Calculated properties

YSc5In2N8 in R3m, neutral Sc on the In site (ScIn) (site 2 of 2), 48 atoms per supercell; DFT (r2SCAN); calculated largest energy gap near the Fermi level: 0.990 eV; calculated gap between the highest occupied and lowest unoccupied levels: 0.990 eV
Ga4AlP2As3 in Cm; PET-OMAD-S (machine-learned potential); enthalpy of formation: -0.37 eV atom⁻¹
zirconium titanate in I-4m2, (100)-oriented surface, film thickness 7.7 Å; MACE-MPA-0 (machine-learned potential); surface energy per unit area: 0.54 J/m2
Ga2Al3P2As3 in Imm2, (100)-oriented surface, film thickness 6.0 Å; DFT (PBE); ionization potential (IP): 5.35 eV
Ag2InGaSe4 in I-4, (100)-oriented surface, film thickness 6.0 Å; DFT (r2SCAN); ionization potential (IP): 5.76 eV
InGaPAs in Cm; GLLB-SC; calculated direct gap Eg,dir: 0.706 eV
Pb2STe in R-3m; DFT (PBEsol); calculated largest energy gap near the Fermi level: 0.385 eV; calculated gap between the highest occupied and lowest unoccupied levels: 0.385 eV
GaAlPAs in P3m1, S substitutional on As (SAs), 1-in-9 replacement; DFT (r2SCAN) (remark: doubtful); total spin moment per cell: 0.357 μB; maximum spin magnetic moment on a single atom: 0.020 μB